## ordered Hf$_{0.75}$Zr$_{0.25}$O$_2$ (space group P$\bar{4}$m2, no. 115), -3% (001) biaxial strain
PBE results
remark: doubtful
m$_e$*: 1.09 m_e

## Ni$_2$LaGe$_2$ (space group I4/mmm, no. 139), under 8 GPa
r2SCAN+rVV10 results
electronic density of states near the Fermi level (within about 0.2 eV): 0.686 states/eV per atom

## W$_3$NbS$_7$Se (space group P3m1, no. 156), +2% [1$\bar{1}$00] uniaxial strain
PBE+D3(BJ) results
average strain perpendicular to the loading direction: -0.331 %

## TiW (space group Pm-3m)
PBE results
average volume per atom: 16.0 Å^3/atom

## Ti3Hf3Al2C4 (space group P-3m1)
PET-OMat-S (machine-learned potential) results
average volume per atom: 14.1 Å^3/atom

## cubic Laves phase W$_2$Zr, +0.75% (001) biaxial strain
PET-MAD-S 1.6 (machine-learned potential) results
ΔE vs. the undeformed cell: 1.789 meV per atom
mean biaxial stress (tension positive): 2.075 GPa

## Co$_5$TmSb (space group Pnma, no. 62)
PBE results
E$_{form}$: -0.18 eV per atom

## Ni$_3$CoSi$_8$ (space group Cmmm, no. 65), +1.5% [001] uniaxial strain
GFN1-xTB (tight binding) results
average volume per atom: 14.6 Å^3/atom